Q: What does r²SCAN give for AlAsPSb [R3m, #160]?
A: The calculated bandgap energy is 0.00 eV.